DFT results

a-SiO2 surface at a coverage of 4.1 F nm⁻², etch step (*O)SiF3 + H2O(g) → *OH + SiF3(OH)(g) (H2O breaking the last Si-O back bond; once the site has reacted with 2 HF), initial d(Si-F) = 1.56, 1.57, 1.57 Å and d(Si-O) = 1.60 Å at the reacting Si, 1.60 Å bond broken, cell area 1.45 nm² by transition-state theory on r²SCAN+rVV10 (remark: this method missed its lab check on barriers; one patch of a glass that a learned potential made; one site of one small amorphous model; the surface is metastable, as it has a lower form) -> log10 of the rate of crossing the barrier in s⁻¹ (from the gas at 1 Torr, per free site, 25 °C) -7.2, log10 of the rate of crossing the barrier in s⁻¹ (from the gas at 1 Torr, per free site, 250 °C) -3.4, log10 of the rate of crossing the barrier in s⁻¹ (from the gas at 1 Torr, per free site, 600 °C) -1.3, log10 of the rate constant of crossing the barrier in s⁻¹ (from the adsorbed state, 25 °C) -5.9, log10 of the rate constant of crossing the barrier in s⁻¹ (from the adsorbed state, 250 °C) 1.5, log10 of the rate constant of crossing the barrier in s⁻¹ (from the adsorbed state, 600 °C) 5.5